DFT results

When ZnO (P63mc) is measured, the band gap is 3.44 eV and the density is 5.675 g/cm³ (wurtzite, 298 K, X-ray). Calculations on zinc monoxide with r²SCANh yield a calculated lowest direct bandgap of 2.15 eV, a ρ of 5.75 g/cm³ and an E_hull (compound itself excluded from the hull) of -995 meV/atom.
Calculations on Rb2CuSb [Cmcm, orthorhombic] with r²SCAN+rVV10 with the gap of HSE06, with independent particles yield an imaginary part of the film's refractive index at 193 nm of 1.40, a refractive index n of the film at 193 nm of 0.96 and a thickness for OD 3 at 193 nm of 81 nm.
Calculations on spinel tritin tetranitride [Fd-3m, cubic] (temperature: 300) with Boltzmann equation in the hybrid HSE06 yield an average κL at 300 K (HSE06, BTE) of 45.16 W/m·K, a phonon thermal conductivity κph in the direction where it is lowest, from the Boltzmann equation with HSE06 at 300 K of 45.16 W/m·K, a κL anisotropy (max/min) at 300 K from the HSE06 phonon BTE of 1.00, an average phonon linewidth-to-frequency ratio at 300 K from the Boltzmann transport equation with HSE06 of 0.72 % and a relative weight of the Wigner coherence term in κ_lat at 300 K (BTE with the HSE06 hybrid functional) of 1.53 %.
With r2SCAN, we obtain for Sn4TeS3 [Pm, monoclinic] a bulk elastic modulus of 24 GPa.
With r²SCAN+rVV10, we obtain for a (10-1)-oriented surface of La4Cu2O [C2/m, monoclinic] a surface energy per unit area of 1.02 J/m^2.
Calculations on Tl6Si2O7 [P-3] with Meep, on r²SCAN with the gap of HSE06 yield a flat-lens zone efficiency at λ = 365 nm of 62.7 %.
With PBEsol, we obtain for a (001)-oriented surface of Sc3Mo4 [I4/mmm, tetragonal] a work function φ of 3.09 eV.
With r²SCAN+rVV10, we obtain for Ba4AsSBr2 [P2/m, monoclinic] a ρ of 4.75 g/cm³, an E_hull (compound itself excluded from the hull) of 0 meV/atom, an E_coh per atom of 4.29 eV per atom and a density of states at the Fermi level of 0.30 per eV per atom.
With r2SCAN, we obtain for Ti2Nb2C3 [R-3m] a ΔEf of -0.83 eV per atom.
Calculations on a (211)-oriented surface of Nb6Ni16Si7 [Fm-3m, cubic] (no spin) with r2SCAN yield a surface energy per unit area of 2.70 J/m^2.
With HSE06, we obtain for Zn3Al2SeS5 [R3, rhombohedral] a net spin moment of 0.00 μ_B/atom.
With r2SCAN, we obtain for ScMn6Sn6 [P6/mmm] (remark: the magnetic order is undecided) a net spin moment of 0.00 μ_B/atom.
Calculations on Gd2Ni2Cl [P63/mmc] with r²SCAN+rVV10 yield an atomic volume of 20.9 Å³/atom.
Calculations on a (110)-oriented surface of Ni3RhGa4 [P4/mmm, tetragonal] (no spin) with r2SCAN yield a surface energy per unit area of 1.21 J/m^2.
Calculations on InGaAl2O6 [C2/c, monoclinic] with r2SCAN yield a lattice thermal conductivity along the a axis at 300 K from the Boltzmann transport equation with r2SCAN of 5.83 W/m·K, a κL along b at 300 K (r2SCAN, phonon BTE) of 5.40 W/m·K, a κph ∥ c (300 K, BTE, r2SCAN) of 7.48 W/m·K, a r2SCAN BTE mean free path Λ50 at 50% thermal conductivity accumulation at 300 K of 48.4 nm, an isotopically pure average lattice thermal conductivity at 300 K (r2SCAN, BTE) of 6.32 W/m·K and a r2SCAN BTE 4ph share of heat-carrying phonon scattering at T = 300 K of 5.4 %.
Calculations on Bi2MgSe4 [R-3m, rhombohedral] with HSE06 yield a calculated E_gap of 1.20 eV.
With optB86b-vdW, we obtain for BiSb3Te6 [R3m] an atomic volume of 33.1 Å³/atom.
Calculations on Cu3Mn3Te8 [R-3m, rhombohedral] with r2SCAN yield a bulk elastic modulus of 56 GPa.
Calculations on MgZn3S4 [P-43m, cubic] with r2SCAN yield an atomic volume of 20.3 Å³/atom.
With a photodiode's simulation (drift-diffusion, with HSE06's gap and AMSET on r²SCAN's bands), we obtain for HgAu3I3 [C2/m, monoclinic] a photodiode 3 dB bandwidth of 0.67 GHz, a bandwidth-efficiency product (BEP) of 0.67 GHz, a saturation photocurrent density of 31.1 A/cm² and a QE at 355 nm of 100 %.
With r²SCAN+U, we obtain for vanadium(II) oxide [Pmmn, orthorhombic] (remark: without scattering by spins) an a-axis lattice thermal conductivity κ_lat at 300 K (r2SCAN+U, phonon BTE) of 73.56 W/m·K, a lattice contribution to the thermal conductivity along b at 300 K (Peierls–Boltzmann equation, r2SCAN with a Hubbard U correction) of 62.36 W/m·K, a c-axis lattice thermal conductivity at 300 K from the Boltzmann transport equation with r2SCAN+U of 55.73 W/m·K, a phonon thermal conductivity κph in the direction where it is highest, from the Boltzmann equation with r2SCAN+U at 300 K of 73.56 W/m·K and a κl,avg (300 K, isotopically pure, BTE, r²SCAN+U) of 63.93 W/m·K.
With r2SCAN, we obtain for a (010)-oriented surface of fergusonite neodymium orthoniobate a surface energy per unit area of 0.81 J/m^2.
Calculations on a (120)-oriented surface of diiron carbide [Pnnm, orthorhombic] with r²SCAN+rVV10 yield a work function φ of 4.86 eV.
Calculations on Nb4SiTe4 [Pbam, orthorhombic] with r2SCAN yield a net spin moment of 0.00 μ_B/atom.
With r²SCAN+rVV10, we obtain for BiSb2Te3 [P-3m1, trigonal] (remark: without scattering by electrons; metallic, and in good metals electrons carry most of the heat; the lattice part leaves out scattering by electrons, so may be too high) a lattice thermal conductivity along the a axis at 300 K from the Boltzmann transport equation with r2SCAN of 1.92 W/m·K, a κL along b at 300 K (r2SCAN, phonon BTE) of 1.92 W/m·K, a κph ∥ c (300 K, BTE, r2SCAN) of 0.41 W/m·K, an isotopically pure average lattice thermal conductivity at 300 K (r2SCAN, BTE) of 1.42 W/m·K and a phonon thermal conductivity κph in the direction where it is highest, from the Boltzmann equation with r2SCAN at 300 K of 1.92 W/m·K.
Calculations on CaLaMnSbO6 [Pc] with r²SCAN+U yield a shear modulus μ of 64 GPa and a Young's modulus of 168 GPa.
Calculations on wurtzite-kesterite Ag2ZnSiS4 (temperature: 300) with PBEsol yield a κL in the highest-conductivity direction (BTE, PBEsol, 300 K) of 0.87 W/m·K, an average κL at 300 K without isotope scattering (PBEsol, phonon BTE) of 0.80 W/m·K, a four-phonon scattering fraction for heat-carrying phonons at 300 K (BTE, PBEsol) of 21.8 %, a MFP above which phonons contribute half of κL at 300 K from the Boltzmann transport equation with PBEsol of 36.0 nm, an a-axis lattice thermal conductivity at 300 K (BTE, PBEsol) of 0.87 W/m·K and a lattice thermal conductivity along the b axis at 300 K from the Boltzmann transport equation with PBEsol of 0.76 W/m·K.
Calculations on Cd4Te3Se [I-42m, tetragonal] with r²SCAN+rVV10 yield a calculated lowest direct bandgap of 1.08 eV.
With r2SCAN, we obtain for AcVO3 [Pm-3m] a net spin moment of 0.00 μ_B/atom.
Calculations on AgHg2GaS4 [I-42m, tetragonal] with HSE06 yield a calculated E_gap of 1.17 eV.
When CdFe2O4 (Fd-3m) is measured, the density is 5.76 g/cm³ (spinel, X-ray density). Calculations on spinel cadmium iron oxide [Fd-3m, cubic] with r²SCAN+U yield a ρ of 5.75 g/cm³ and an E_hull (compound itself excluded from the hull) of 15 meV/atom.
Calculations on CrSnSbO6 [P42nm] with r²SCAN+U yield a shear modulus μ of 110 GPa and a Young's modulus of 283 GPa.